Relaxed structures from a DFT study of interstitial He at the prismatic ⟨a⟩ edge dislocation in Co (P63/mmc)

They can include metastable forms and reference structures, such as a clean host or a free molecule. Learned potentials proposed many of the starting structures, and made any amorphous part.

The defect in the dipole's cell (Co648He, net moment 1072.5 μB), relaxed in RPBE with the first 420 atoms held:
649
Lattice="34.2018 0 0 1.196 26.1624 0 0 0 8.156" pbc="T T T"
Co 17.907 1.325 0.001
Co 15.282 1.448 0.001
Co 2.027 1.491 0.001
Co 4.681 1.609 0.001
Co 12.645 1.569 0.001
Co 7.336 1.68 0.001
Co 10.004 1.654 0.001
Co 19.279 3.416 0.001
Co 32.184 3.433 0.001
Co 0.604 3.548 0.001
Co 16.681 3.523 0.001
Co 14.055 3.643 0.001
Co 3.256 3.677 0.001
Co 5.948 3.788 0.001
Co 8.689 3.794 0.001
Co 11.393 3.764 0.001
Co 20.625 5.539 0.001
Co 23.17 5.476 0.001
Co 25.712 5.454 0
Co 28.258 5.478 0
Co 30.814 5.542 0
Co 18.069 5.632 0.001
Co 33.387 5.639 0
Co 15.489 5.74 0.001
Co 1.791 5.756 0
Co 4.462 5.893 0
Co 12.86 5.859 0.001
Co 7.307 5.96 0.001
Co 10.089 5.976 0.001
Co 24.451 7.643 0
Co 26.961 7.641 0
Co 21.945 7.691 0.001
Co 29.471 7.686 0
Co 19.448 7.778 0.001
Co 31.973 7.774 0
Co 16.964 7.889 0.001
Co 34.456 7.896 0.001
Co 14.511 8.026 0.001
Co 2.693 8.055 0.001
Co 12.108 8.194 0.001
Co 5.075 8.252 0.001
Co 7.418 8.374 0.002
Co 9.756 8.363 0.001
Co 25.699 9.824 0
Co 28.177 9.848 0
Co 20.755 9.941 0.001
Co 23.222 9.857 0
Co 30.647 9.928 0
Co 33.101 10.05 0.001
Co 18.301 10.056 0.001
Co 1.332 10.203 0.001
Co 15.864 10.191 0.001
Co 13.442 10.341 0.001
Co 3.75 10.373 0.001
Co 6.172 10.517 0.001
Co 11.025 10.488 0.001
Co 8.597 10.565 0.001
Co 22.016 12.106 0.001
Co 19.579 12.227 0.001
Co 17.148 12.363 0.001
Co 34.24 12.359 0.001
Co 2.466 12.515 0.001
Co 14.72 12.501 0.001
Co 4.905 12.645 0.001
Co 12.286 12.629 0.001
Co 7.365 12.718 0.001
Co 9.833 12.71 0.001
Co 18.404 14.535 0.001
Co 15.973 14.668 0.001
Co 3.648 14.791 0.001
Co 13.531 14.785 0.001
Co 6.114 14.875 0.001
Co 8.594 14.902 0.001
Co 11.071 14.87 0.001
Co 17.246 16.829 0.001
Co 14.794 16.94 0.001
Co 4.845 17.024 0.001
Co 12.322 17.026 0.001
Co 7.337 17.072 0.001
Co 9.833 17.072 0.001
Co 16.109 19.079 0.001
Co 3.535 19.158 0.001
Co 6.054 19.223 0.001
Co 8.577 19.248 0.001
Co 11.097 19.229 0.001
Co 13.61 19.169 0.001
Co 17.513 21.182 0.001
Co 4.732 21.344 0.001
Co 14.95 21.284 0.001
Co 7.291 21.399 0.001
Co 9.845 21.406 0.001
Co 12.396 21.365 0.001
Co 3.377 23.429 0.001
Co 16.319 23.366 0.001
Co 5.975 23.517 0.001
Co 11.141 23.542 0.001
Co 13.726 23.47 0.001
Co 8.561 23.56 0.001
Co 17.711 25.425 0.001
Co 15.089 25.548 0.001
Co 4.62 25.599 0.001
Co 12.473 25.646 0.001
Co 7.243 25.683 0.001
Co 9.857 25.705 0.001
Co 16.566 0.744 2.04
Co 0.731 0.806 2.04
Co 3.376 0.924 2.04
Co 13.939 0.867 2.04
Co 6.025 1.021 2.04
Co 8.662 1.047 2.04
Co 11.309 0.97 2.04
Co 20.552 2.698 2.04
Co 17.96 2.802 2.04
Co 33.513 2.845 2.04
Co 15.352 2.922 2.04
Co 1.942 2.969 2.04
Co 12.724 3.042 2.04
Co 4.597 3.087 2.04
Co 10.064 3.137 2.04
Co 7.308 3.195 2.04
Co 21.884 4.802 2.04
Co 24.435 4.759 2.039
Co 26.988 4.764 2.04
Co 29.547 4.817 2.04
Co 19.329 4.884 2.04
Co 32.116 4.905 2.04
Co 0.498 5.011 2.04
Co 16.766 4.986 2.04
Co 3.113 5.12 2.04
Co 14.178 5.092 2.04
Co 5.794 5.2 2.04
Co 8.76 5.176 2.04
Co 11.54 5.184 2.04
Co 23.183 6.936 2.039
Co 25.704 6.915 2.039
Co 28.227 6.94 2.039
Co 20.671 6.998 2.04
Co 30.746 7.003 2.039
Co 18.172 7.089 2.04
Co 33.251 7.098 2.04
Co 1.523 7.213 2.04
Co 15.695 7.195 2.04
Co 3.937 7.349 2.04
Co 13.263 7.314 2.04
Co 10.896 7.438 2.04
Co 6.281 7.463 2.041
Co 8.582 7.479 2.041
Co 21.96 9.141 2.04
Co 24.448 9.093 2.039
Co 26.944 9.091 2.039
Co 29.437 9.137 2.039
Co 19.489 9.227 2.04
Co 31.914 9.225 2.04
Co 17.037 9.339 2.04
Co 34.367 9.346 2.04
Co 2.593 9.495 2.04
Co 14.605 9.47 2.04
Co 12.192 9.616 2.04
Co 5.001 9.655 2.04
Co 9.791 9.741 2.04
Co 7.399 9.761 2.041
Co 23.212 11.297 2.04
Co 20.752 11.383 2.04
Co 18.31 11.501 2.04
Co 33.081 11.494 2.04
Co 1.31 11.644 2.04
Co 15.879 11.634 2.04
Co 3.734 11.798 2.04
Co 13.454 11.774 2.04
Co 6.161 11.919 2.04
Co 11.028 11.897 2.04
Co 8.596 11.958 2.04
Co 19.564 13.668 2.04
Co 17.136 13.806 2.04
Co 14.705 13.942 2.04
Co 2.472 13.952 2.04
Co 4.911 14.076 2.04
Co 7.362 14.142 2.04
Co 9.819 14.136 2.04
Co 12.267 14.062 2.04
Co 18.42 15.979 2.04
Co 15.982 16.112 2.04
Co 3.635 16.233 2.04
Co 13.528 16.227 2.04
Co 6.105 16.314 2.04
Co 8.584 16.34 2.04
Co 11.061 16.309 2.04
Co 17.318 18.279 2.04
Co 14.834 18.39 2.04
Co 4.811 18.475 2.04
Co 7.321 18.523 2.04
Co 9.83 18.522 2.04
Co 12.336 18.475 2.04
Co 16.21 20.536 2.04
Co 13.654 20.628 2.04
Co 6.022 20.685 2.04
Co 8.568 20.71 2.04
Co 11.11 20.689 2.04
Co 17.597 22.646 2.04
Co 4.695 22.818 2.04
Co 12.416 22.836 2.04
Co 14.999 22.752 2.04
Co 7.276 22.873 2.04
Co 9.846 22.879 2.04
Co 16.37 24.843 2.04
Co 3.33 24.912 2.04
Co 5.953 25.005 2.04
Co 8.555 25.049 2.04
Co 11.148 25.03 2.04
Co 13.756 24.95 2.04
Co 17.907 1.325 4.079
Co 15.282 1.448 4.079
Co 2.027 1.491 4.079
Co 4.681 1.609 4.079
Co 12.645 1.569 4.079
Co 7.336 1.68 4.079
Co 10.004 1.654 4.079
Co 19.279 3.416 4.079
Co 32.184 3.433 4.079
Co 0.604 3.548 4.078
Co 16.681 3.523 4.079
Co 14.055 3.643 4.079
Co 3.256 3.677 4.079
Co 5.948 3.788 4.079
Co 8.689 3.794 4.079
Co 11.393 3.764 4.079
Co 20.625 5.539 4.079
Co 23.17 5.476 4.079
Co 25.712 5.454 4.078
Co 28.258 5.478 4.078
Co 30.814 5.542 4.078
Co 18.069 5.632 4.079
Co 33.387 5.639 4.078
Co 15.489 5.74 4.079
Co 1.791 5.756 4.078
Co 4.462 5.893 4.078
Co 12.86 5.859 4.079
Co 7.307 5.96 4.079
Co 10.089 5.976 4.079
Co 24.451 7.643 4.078
Co 26.961 7.641 4.078
Co 21.945 7.691 4.079
Co 29.471 7.686 4.078
Co 19.448 7.778 4.079
Co 31.973 7.774 4.078
Co 16.964 7.889 4.079
Co 34.456 7.897 4.079
Co 14.511 8.026 4.079
Co 2.693 8.055 4.079
Co 12.108 8.194 4.079
Co 5.075 8.252 4.079
Co 7.418 8.374 4.08
Co 9.756 8.363 4.079
Co 25.699 9.824 4.078
Co 28.177 9.848 4.078
Co 20.755 9.941 4.079
Co 23.222 9.857 4.078
Co 30.647 9.928 4.078
Co 33.101 10.05 4.079
Co 18.301 10.056 4.079
Co 1.332 10.203 4.079
Co 15.864 10.191 4.079
Co 13.442 10.341 4.079
Co 3.75 10.373 4.079
Co 6.172 10.517 4.079
Co 11.025 10.488 4.079
Co 8.597 10.565 4.079
Co 22.016 12.106 4.079
Co 19.579 12.227 4.079
Co 17.148 12.363 4.079
Co 34.24 12.359 4.079
Co 2.466 12.515 4.079
Co 14.72 12.501 4.079
Co 4.905 12.645 4.079
Co 12.286 12.629 4.079
Co 7.365 12.718 4.079
Co 9.833 12.71 4.079
Co 18.404 14.535 4.079
Co 15.973 14.668 4.079
Co 3.648 14.791 4.079
Co 13.531 14.785 4.079
Co 6.114 14.875 4.079
Co 8.594 14.902 4.079
Co 11.071 14.87 4.079
Co 17.246 16.829 4.079
Co 14.794 16.94 4.079
Co 4.845 17.024 4.079
Co 12.322 17.026 4.079
Co 7.337 17.072 4.079
Co 9.833 17.072 4.079
Co 16.109 19.079 4.079
Co 3.535 19.158 4.079
Co 6.054 19.223 4.079
Co 8.577 19.248 4.079
Co 11.097 19.229 4.079
Co 13.61 19.169 4.079
Co 17.513 21.182 4.079
Co 4.732 21.344 4.079
Co 14.95 21.284 4.079
Co 7.291 21.399 4.079
Co 9.845 21.406 4.079
Co 12.396 21.365 4.079
Co 3.377 23.429 4.079
Co 16.319 23.366 4.079
Co 5.975 23.517 4.079
Co 11.141 23.542 4.079
Co 13.726 23.47 4.079
Co 8.561 23.56 4.079
Co 17.711 25.425 4.079
Co 15.089 25.548 4.079
Co 4.62 25.599 4.079
Co 12.473 25.646 4.079
Co 7.243 25.683 4.079
Co 9.857 25.705 4.079
Co 16.566 0.744 6.118
Co 0.731 0.806 6.118
Co 3.376 0.924 6.118
Co 13.939 0.867 6.118
Co 6.025 1.021 6.118
Co 8.662 1.047 6.118
Co 11.309 0.97 6.118
Co 20.552 2.698 6.118
Co 17.96 2.802 6.118
Co 33.513 2.845 6.118
Co 15.352 2.922 6.118
Co 1.942 2.969 6.118
Co 12.724 3.042 6.118
Co 4.597 3.087 6.118
Co 10.064 3.137 6.118
Co 7.308 3.195 6.118
Co 21.884 4.802 6.118
Co 24.435 4.759 6.117
Co 26.988 4.764 6.118
Co 29.547 4.817 6.118
Co 19.329 4.884 6.118
Co 32.116 4.905 6.118
Co 0.498 5.011 6.118
Co 16.766 4.986 6.118
Co 3.113 5.12 6.118
Co 14.178 5.092 6.118
Co 5.794 5.2 6.118
Co 8.76 5.176 6.118
Co 11.54 5.184 6.118
Co 23.183 6.936 6.117
Co 25.704 6.915 6.117
Co 28.227 6.94 6.117
Co 20.671 6.998 6.118
Co 30.746 7.003 6.117
Co 18.172 7.089 6.118
Co 33.251 7.098 6.118
Co 1.523 7.213 6.118
Co 15.695 7.195 6.118
Co 3.937 7.349 6.118
Co 13.263 7.314 6.118
Co 10.896 7.438 6.118
Co 6.281 7.463 6.119
Co 8.582 7.479 6.119
Co 21.96 9.141 6.118
Co 24.448 9.093 6.117
Co 26.944 9.091 6.117
Co 29.437 9.137 6.117
Co 19.489 9.227 6.118
Co 31.914 9.225 6.118
Co 17.037 9.339 6.118
Co 34.367 9.346 6.118
Co 2.593 9.495 6.118
Co 14.605 9.47 6.118
Co 12.192 9.616 6.118
Co 5.001 9.655 6.118
Co 9.791 9.741 6.118
Co 7.399 9.761 6.119
Co 23.212 11.297 6.118
Co 20.752 11.383 6.118
Co 18.31 11.501 6.118
Co 33.081 11.494 6.118
Co 1.31 11.644 6.118
Co 15.879 11.634 6.118
Co 3.734 11.798 6.118
Co 13.454 11.774 6.118
Co 6.161 11.919 6.118
Co 11.028 11.897 6.118
Co 8.596 11.958 6.118
Co 19.564 13.668 6.118
Co 17.136 13.806 6.118
Co 14.705 13.942 6.118
Co 2.472 13.952 6.118
Co 4.911 14.076 6.118
Co 7.362 14.142 6.118
Co 9.819 14.136 6.118
Co 12.267 14.062 6.118
Co 18.42 15.979 6.118
Co 15.982 16.112 6.118
Co 3.635 16.233 6.118
Co 13.528 16.227 6.118
Co 6.105 16.314 6.118
Co 8.584 16.34 6.118
Co 11.061 16.309 6.118
Co 17.318 18.279 6.118
Co 14.834 18.39 6.118
Co 4.811 18.475 6.118
Co 7.321 18.523 6.118
Co 9.83 18.522 6.118
Co 12.336 18.475 6.118
Co 16.21 20.536 6.118
Co 13.654 20.628 6.118
Co 6.022 20.685 6.118
Co 8.568 20.71 6.118
Co 11.11 20.689 6.118
Co 17.597 22.646 6.118
Co 4.695 22.818 6.118
Co 12.416 22.836 6.118
Co 14.999 22.752 6.118
Co 7.276 22.873 6.118
Co 9.846 22.879 6.118
Co 16.37 24.843 6.118
Co 3.33 24.912 6.118
Co 5.953 25.005 6.118
Co 8.555 25.049 6.118
Co 11.148 25.03 6.118
Co 13.756 24.95 6.118
Co 23.14 1.121 0.002
Co 25.722 1.083 0.003
Co 28.307 1.127 0.004
Co 20.516 1.232 0
Co 30.949 1.252 0.002
Co 33.588 1.37 0.001
Co 21.87 3.328 0.001
Co 24.438 3.278 0.001
Co 26.998 3.28 0.001
Co 29.572 3.335 0.002
Co 26.919 12.019 0
Co 29.372 12.079 0.003
Co 31.811 12.202 0.003
Co 28.124 14.231 0.003
Co 30.552 14.354 0.01
Co 32.976 14.509 0.007
Co 1.203 14.662 0.003
Co 26.895 16.392 0.001
Co 29.29 16.494 0.025
Co 31.701 16.658 0.011
Co 34.126 16.808 0.008
Co 2.373 16.932 0.003
Co 28.016 18.7 0.015
Co 30.371 18.788 0.047
Co 32.786 18.944 0.014
Co 1.048 19.061 0.006
Co 28.654 20.926 0.013
Co 31.254 21.039 0.014
Co 33.825 21.155 0.009
Co 2.179 21.26 0.004
Co 26.907 22.747 0.036
Co 29.751 23.074 0.008
Co 32.38 23.209 0.007
Co 34.986 23.328 0.005
Co 25.616 25.061 0.004
Co 28.218 25.056 0.006
Co 22.931 25.225 -0.001
Co 30.917 25.241 0.007
Co 33.564 25.37 0.004
Co 1.995 25.489 0.002
Co 26.205 20.042 1.712
Co 24.423 0.43 2.042
Co 27.023 0.441 2.041
Co 21.796 0.533 2.04
Co 19.18 0.635 2.04
Co 29.664 0.571 2.042
Co 32.298 0.691 2.042
Co 23.144 2.615 2.04
Co 25.717 2.587 2.041
Co 28.293 2.631 2.041
Co 30.897 2.736 2.041
Co 25.686 11.263 2.038
Co 28.167 11.286 2.04
Co 30.636 11.364 2.041
Co 26.917 13.444 2.038
Co 22.002 13.547 2.034
Co 24.451 13.462 2.033
Co 29.382 13.505 2.044
Co 31.823 13.637 2.045
Co 34.249 13.795 2.042
Co 25.698 15.611 2.028
Co 28.136 15.62 2.046
Co 23.271 15.709 2.019
Co 20.851 15.835 2.032
Co 32.968 15.947 2.048
Co 1.192 16.102 2.044
Co 26.939 17.765 2.042
Co 24.604 17.881 1.997
Co 22.201 17.996 2.015
Co 19.775 18.138 2.033
Co 34.061 18.255 2.047
Co 2.324 18.38 2.043
Co 23.822 20.21 2.028
Co 21.29 20.305 2.028
Co 18.748 20.417 2.037
Co 35.133 20.516 2.046
Co 3.477 20.617 2.041
Co 22.773 22.441 2.03
Co 25.439 22.384 2.046
Co 28.454 22.434 2.042
Co 20.176 22.535 2.037
Co 33.708 22.618 2.047
Co 2.106 22.728 2.043
Co 26.916 24.414 2.046
Co 24.227 24.527 2.039
Co 21.592 24.626 2.038
Co 29.623 24.561 2.047
Co 18.982 24.732 2.039
Co 32.276 24.685 2.045
Co 34.908 24.804 2.043
Co 30.555 15.775 2.053
Co 29.261 17.895 2.074
Co 31.643 18.09 2.06
Co 30.064 20.251 2.053
Co 32.577 20.396 2.054
Co 31.098 22.5 2.056
He 27.627 20.353 2.579
Co 24.503 16.434 4.032
Co 23.405 18.723 4.031
Co 25.201 20.92 4.046
Co 23.14 1.122 4.079
Co 25.722 1.088 4.081
Co 28.308 1.134 4.081
Co 20.517 1.228 4.08
Co 30.951 1.256 4.082
Co 33.589 1.371 4.08
Co 21.869 3.327 4.079
Co 24.437 3.279 4.079
Co 26.998 3.282 4.08
Co 29.573 3.336 4.08
Co 24.463 12.031 4.075
Co 26.919 12.018 4.077
Co 29.373 12.078 4.081
Co 31.812 12.201 4.082
Co 25.689 14.206 4.073
Co 28.126 14.23 4.085
Co 23.257 14.276 4.065
Co 20.831 14.397 4.073
Co 30.555 14.35 4.088
Co 32.977 14.509 4.085
Co 1.204 14.662 4.081
Co 26.899 16.384 4.07
Co 29.301 16.486 4.094
Co 22.098 16.562 4.066
Co 19.681 16.696 4.073
Co 31.706 16.658 4.096
Co 34.129 16.807 4.085
Co 2.374 16.931 4.081
Co 25.75 18.66 4.102
Co 30.388 18.8 4.09
Co 21.023 18.853 4.062
Co 32.796 18.944 4.091
Co 18.584 18.966 4.075
Co 1.051 19.06 4.085
Co 22.607 20.988 4.071
Co 31.274 21.042 4.104
Co 20.047 21.081 4.076
Co 33.83 21.158 4.09
Co 2.18 21.261 4.083
Co 26.95 22.816 4.09
Co 24.115 23.054 4.074
Co 29.746 23.103 4.09
Co 21.497 23.155 4.078
Co 32.381 23.214 4.091
Co 18.906 23.261 4.079
Co 34.987 23.33 4.084
Co 25.618 25.063 4.083
Co 28.223 25.078 4.085
Co 22.939 25.215 4.078
Co 20.318 25.321 4.079
Co 30.922 25.251 4.084
Co 33.566 25.372 4.083
Co 1.995 25.49 4.081
Co 28.062 18.648 4.202
Co 28.77 20.954 4.249
Co 24.422 0.43 6.119
Co 27.024 0.44 6.122
Co 21.8 0.526 6.117
Co 19.184 0.631 6.117
Co 29.658 0.562 6.121
Co 32.295 0.688 6.12
Co 23.143 2.614 6.118
Co 25.717 2.586 6.119
Co 28.294 2.63 6.12
Co 30.896 2.735 6.119
Co 25.687 11.262 6.116
Co 28.167 11.286 6.118
Co 30.635 11.365 6.119
Co 26.918 13.442 6.116
Co 21.998 13.54 6.112
Co 24.45 13.457 6.111
Co 29.382 13.508 6.122
Co 31.823 13.637 6.124
Co 34.249 13.796 6.121
Co 25.693 15.604 6.109
Co 28.125 15.635 6.123
Co 23.261 15.682 6.099
Co 20.845 15.832 6.108
Co 30.551 15.773 6.133
Co 32.966 15.947 6.127
Co 1.191 16.103 6.122
Co 24.527 17.78 6.056
Co 26.903 17.78 6.115
Co 22.181 17.99 6.101
Co 19.772 18.139 6.109
Co 31.629 18.097 6.137
Co 34.054 18.253 6.127
Co 2.322 18.38 6.121
Co 23.994 20.133 6.056
Co 21.337 20.296 6.103
Co 26.927 20.281 6.07
Co 18.759 20.416 6.114
Co 32.553 20.392 6.134
Co 35.124 20.515 6.124
Co 3.476 20.616 6.12
Co 22.82 22.406 6.112
Co 25.5 22.351 6.086
Co 20.191 22.527 6.113
Co 31.069 22.485 6.129
Co 33.701 22.613 6.126
Co 2.103 22.727 6.121
Co 26.922 24.421 6.131
Co 24.24 24.513 6.114
Co 21.608 24.61 6.115
Co 29.616 24.551 6.127
Co 18.987 24.728 6.117
Co 32.269 24.678 6.124
Co 34.905 24.802 6.121
Co 29.262 17.879 6.159
Co 29.941 20.219 6.177
Co 28.362 22.38 6.165
Co 25.708 18.633 7.989
Co 25.089 20.949 8.046
Co 25.688 14.209 8.148
Co 23.256 14.275 8.147
Co 24.495 16.436 8.142
Co 22.094 16.562 8.139
Co 23.395 18.737 8.135
Co 21.012 18.854 8.148
Co 22.581 20.989 8.13
Co 20.039 21.083 8.147
Co 24.463 12.031 8.154
Co 20.831 14.397 8.153
Co 19.68 16.695 8.152
Co 18.581 18.965 8.154
Co 24.1 23.08 8.154
Co 21.49 23.161 8.15
Co 18.904 23.263 8.154
Co 20.315 25.324 8.154
